Computed values

We ran HISS on CaPdNi [Imma] and found that its calculated band-gap energy is 0.00 eV.
We ran OFR2 on WInOI4 [C2/m] and found that its calculated band-gap energy is 0.00 eV.
We ran r2SCAN on tetragonal zircon BiVO4 ((001)-plane biaxial strain: +2.4%) and found that its calculated band-gap energy is 3.06 eV.
We ran GW (G0W0 from HSE06) on YAuOS [Cmme] and found that its calculated band-gap energy is 0.83 eV.
When In2Ga2Te3S [Cmmm] is calculated with HSE06, the calculated band-gap energy is 0.29 eV.
When Ni3AlZn2Ga [C2/m] is calculated with vdW-DF-cx, the calculated band-gap energy is 0.00 eV.
We ran v2-sregTM on V3S2Te4 [P3m1] (alternating spin-up and spin-down (11-20) planes) and found that its calculated band-gap energy is 0.00 eV.
When LaScAl2O6 [P4/mmm] (at 3 GPa) is calculated with HSE06, the calculated band-gap energy is 3.47 eV.
When unstrained Fe (Im-3m) is measured, the band gap is 0 eV (a metal, no gap). When epsilon-Fe (under +2.4% shear between [11-20] and [1-100]) is calculated with PBEsol+DMFT, the calculated band-gap energy is 0.00 eV.
We ran r2SCAN on Ta9Ir [C2/m] (uniaxial strain ∥ [010]: +2%, transverse dimensions constant) and found that its calculated band-gap energy is 0.00 eV.
When Ag8CuSn3 [P3m1] (at p = 1 GPa) is calculated with r²SCAN+D3(BJ), the calculated band-gap energy is 0.00 eV.
When Co2PdFe4 [I4mm] is calculated with HSE06, the calculated band-gap energy is 0.00 eV.
When La2CoCuO6 [R-3] is calculated with HSE06 (remark: doubtful), the calculated band-gap energy is 1.56 eV.
We ran HSE06 on CaInSn [P63/mmc] (at p = 1.5 GPa) and found that its calculated band-gap energy is 0.00 eV.
When MoIr3Pt2 [C2/m] is calculated with r2SCAN, the calculated band-gap energy is 0.00 eV.
Experiment gives unstrained Bi2Se3 (phase not stated) a band gap of 0.3 eV (approximate value). We ran HSE06 on orthorhombic Bi2Se3 [Pnma] (+1.5% biaxial strain in the (001) plane) and found that its calculated band-gap energy is 1.41 eV.
We ran PBEsol+DMFT on MnSb4 [Fmmm] and found that its calculated band-gap energy is 0.00 eV.
When TaMoW4 [C2/m] is calculated with PBEsol, the calculated band-gap energy is 0.00 eV.
We ran HSE06 on YCuC [P42/mmc] and found that its calculated band-gap energy is 0.00 eV.
Measurements on YFeO3 (Pnma) find a band gap of 2.6 eV. We ran rSCAN on YFeO3 [R-3c] and found that its calculated band-gap energy is 0.00 eV.
When SnO2 (phase not stated) is measured, the band gap is 3.5 eV (approximate value, undoped n-type). When SnO2 [Fd-3m] (-1.2% strain applied along the [110] axis) is calculated with HSE06, the calculated band-gap energy is 3.69 eV.
When Sn2BiSbS5 [Cmc21] is calculated with HSE06, the calculated band-gap energy is 0.60 eV.
We ran mBJ on C2F6Hg2O6S2 [P-1] (at 1.5 GPa) and found that its calculated band-gap energy is 4.59 eV.
We ran GW (G0W0 from r²SCAN) on Ga5Al3Te3Se5 [P3m1] (at 0.5 GPa) and found that its calculated band-gap energy is 1.41 eV.
When C12H4F4I2O2 [P-1] is calculated with HISS, the calculated band-gap energy is 2.42 eV.
When PbHgZnTe3 [I4mm] (at 3 GPa) is calculated with HSE06, the calculated band-gap energy is 0.00 eV.
We ran HSE06 on Hf3Pt2CoAl3 [P-62m] and found that its calculated band-gap energy is 0.00 eV.
We ran PBEsol on Sr3VN3 [Cmcm] and found that its calculated band-gap energy is 0.62 eV.
When Zn2Sc2S2Se3 [P-3m1] is calculated with r²SCANh, the calculated band-gap energy is 1.31 eV.
In the lab, GeS (Pnma) shows a band gap of 1.8 eV (300 K). When alpha-GeS is calculated with HSE06, the calculated band-gap energy is 1.73 eV.
We ran r2SCAN on RbKSnCl6 [I-4] and found that its calculated band-gap energy is 3.13 eV.
We ran r2SCAN on CdSc2Zr [P4/mmm] (+2.25% biaxial (001) strain at constant perpendicular cell length) and found that its calculated band-gap energy is 0.00 eV.